Calculated properties

LDA gives ordered AlTe0.5Se0.5 in R3m an orientationally averaged effective hole mass (harmonic average) of 0.296 m₀. PBEsol predicts that MgZn5Te2Se4 in Cm has an orientationally averaged effective hole mass (harmonic average) of 0.302 m₀, a Voigt–Reuss–Hill shear modulus of 22.16 GPa, a VRH Young's modulus of 58.60 GPa, a maximum zone-centre phonon frequency ω_max of the modelled cell of 318.1 cm⁻¹, a VRH Poisson's ratio of 0.322 and a polycrystalline longitudinal elastic wave velocity vl of 4.053 km s⁻¹. r2SCAN predicts that Zn6Te5Se in Cm has an orientationally averaged effective hole mass (harmonic average) of 0.267 m₀ and a maximum zone-centre phonon frequency ω_max of the modelled cell of 205.8 cm⁻¹. LDA predicts that MgLiKTe2 in I-4m2 has an orientationally averaged effective hole mass (harmonic average) of 0.703 m₀. PBEsol gives AuNaRb2O in P4/mmm (remark: doubtful) an orientationally averaged effective hole mass (harmonic average) of 1.315 m₀. mBEEF predicts that RhScLiSb in F-43m has an orientationally averaged effective hole mass (harmonic average) of 0.332 m₀. MGGAC predicts that Zn2Hg2MgS5 in R3m has an orientationally averaged effective hole mass (harmonic average) of 0.522 m₀. PBEsol predicts that MgCdZn2Se4 in Pmm2 has an orientationally averaged effective hole mass (harmonic average) of 0.288 m₀, a Voigt–Reuss–Hill shear modulus of 20.22 GPa, a VRH Young's modulus of 54.21 GPa, a VRH Poisson's ratio of 0.341 and a polycrystalline longitudinal elastic wave velocity vl of 4.125 km s⁻¹. r2SCAN gives Al4Ga2P5As in P3m1 an orientationally averaged effective hole mass (harmonic average) of 0.369 m₀. r2SCAN gives Tl2MnSnSe4 in I-42m an orientationally averaged effective hole mass (harmonic average) of 0.690 m₀ and a maximum zone-centre phonon frequency ω_max of the modelled cell of 248.9 cm⁻¹. WC gives BSbO4 in F-43m (remark: doubtful) an orientationally averaged effective hole mass (harmonic average) of 2.090 m₀. BLYP gives IrRbSe2 in R-3m an orientationally averaged effective hole mass (harmonic average) of 0.915 m₀.